With optB88-vdW, we obtain for a neutral nitrogen monovacancy (site 4 of 4) in GeSi2N4 (space group P2_1/m, No. 11) (supercell size: 28 atoms) a calculated widest band gap in the vicinity of the Fermi level of 0.929 eV and a calculated energy separation between the highest filled and lowest empty states of 0.000 eV.

With GGA-PBE, we obtain for InGa3Al2N6 (space group Cm) a calculated widest band gap in the vicinity of the Fermi level of 1.665 eV and a calculated energy separation between the highest filled and lowest empty states of 1.665 eV.

Calculations on Ge2Y2Te5 (space group P-3m1, No. 164) with HSE06@PBE yield a calculated widest band gap in the vicinity of the Fermi level of 1.344 eV and a calculated energy separation between the highest filled and lowest empty states of 1.344 eV.

Calculations on a bismuth substitutional on tin in SnO (space group Pmn2_1, No. 31) (Bi doping level: 12.5%) with PBE+D3(BJ) yield a calculated widest band gap in the vicinity of the Fermi level of 1.044 eV and a calculated energy separation between the highest filled and lowest empty states of 0.000 eV. Experiment gives undoped SnO (P4/nmm) a band gap of 0.7 eV (indirect, optical absorption).